Computed values

Formula & Space group & Method & Result \\
\hline
BaAu9Bi2 & R-3m, no. 166 & DFT-r2SCAN & average atomic basin volume of barium from Bader analysis 24.2 Å³; average atomic basin volume of gold from Bader analysis 20.8 Å³; average atomic basin volume of bismuth from Bader analysis 25.6 Å³ \\
ScTi3Ir4 & P4/mmm, no. 123 & DFT-r2SCAN & average atomic basin volume of scandium from Bader analysis 9.4 Å³; average atomic basin volume of titanium from Bader analysis 9.0 Å³; average atomic basin volume of iridium from Bader analysis 21.6 Å³ \\
BaMnF5 & P212121, no. 19 & r²SCAN+U & average atomic basin volume of barium from Bader analysis 23.2 Å³; average atomic basin volume of manganese from Bader analysis 7.5 Å³; average atomic basin volume of fluorine from Bader analysis 13.8 Å³ \\
dinickel silicide & Cmcm, no. 63 & DFT-r2SCAN & average atomic basin volume of nickel from Bader analysis 10.5 Å³; average atomic basin volume of silicon from Bader analysis 10.8 Å³ \\
CrP4O11 & P-1, no. 2 & r²SCAN+U & average atomic basin volume of chromium from Bader analysis 10.6 Å³; average atomic basin volume of phosphorus from Bader analysis 2.9 Å³; average atomic basin volume of oxygen from Bader analysis 16.7 Å³ \\
FrLuZnTe3 & Cmcm & r²SCAN+rVV10 & average atomic basin volume of francium from Bader analysis 43.2 Å³; average atomic basin volume of lutetium from Bader analysis 15.7 Å³; average atomic basin volume of zinc from Bader analysis 16.2 Å³; average atomic basin volume of tellurium from Bader analysis 45.9 Å³ \\
Tl3LaNp2Te6 & C2/m, no. 12 & r²SCAN+rVV10 & average atomic basin volume of thallium from Bader analysis 32.6 Å³; average atomic basin volume of lanthanum from Bader analysis 23.7 Å³; average atomic basin volume of neptunium from Bader analysis 24.2 Å³; average atomic basin volume of tellurium from Bader analysis 44.2 Å³ \\
MnFe3Pd12 & P4/mmm, no. 123 & DFT-r2SCAN & average atomic basin volume of manganese from Bader analysis 10.9 Å³; average atomic basin volume of iron from Bader analysis 10.8 Å³; average atomic basin volume of palladium from Bader analysis 15.7 Å³ \\